## (100) RbKCaH4 surface in I4mm, #107, 6.6 Å film
HSE12s results
electron affinity χ: 0.74 eV